Computed values

When P on Si's site in Si2N2O in Cmc21 (net spin 1 μB at charge 0 and 0 μB at charge -1) is calculated with DD-r2SCAN + one-dimensional multiphonon theory with HSE06 coupling (remark: one charge is never the lowest (negative U); it has rearranged away from the named sites; one vibration describes it poorly; from an extrapolated curve; other routes probably dominate; such values missed their lab check badly, and real capture can be far faster), the direct multiphonon-emission cross section for valence-band hole capture at room temperature, q = -1 is 7.3e-24 cm².

We ran r2SCAN on nickel interstitial migration in GaP (path: the lowest for long-range travel, charge 0) (remark: not checked against measurements) and found that its lowest principal component of the activation elastic dipole tensor, transition state minus the orientation average of the ground state (positive if the crystal expands) is -2.7 eV, its second-largest eigenvalue of the migration dipole tensor P_sad − ⟨Pgs⟩, ground state averaged over its orientations, positive sign for dilation is -2.2 eV and its highest principal value of the activation elastic dipole tensor (saddle point minus orientation-averaged ground state, positive for expansion) is 2.9 eV.

We ran PBEsol ΔSCF on r2SCAN+rVV10 geometries on an F atom (bonded to C, and to Zr of the surface) of intact adsorbed octafluorocyclobutane on hydroxylated monoclinic ZrO2(-111), with 4.5 bridging OH per nm² (coverage 0.75 per nm²) (remark: its lab check passed, but had no case like this) and found that its F 1s core ionization energy (relative to the vacuum level of the surface with no adsorbate, calibrated using one experimental peak) is 693.81 eV.

We ran RPBE//rev-vdW-DF2 on the reaction Ru(cymene)(chd)* → Ru(cyclo[C(CH(CH2)(CH3))CHCHC(CH3)CHCH])(chd)* + H* on Ru(10-15) precovered with 5.9 O per nm² (1.69 nm² cell, chd: 1,3-cyclohexadiene, cymene: p-cymene) (remark: the layer rearranges into a higher form than its reference, and a lower one may exist; an adsorbate's ring lies on the surface, and has nearly left its metal; an adsorbed state may be short-lived; it may split as it lands; the search may have missed a lower arrangement of the layer; the reactant is unbound in this method, so this means little) and found that its reaction barrier measured from the adsorbed reactant is 0.77 eV.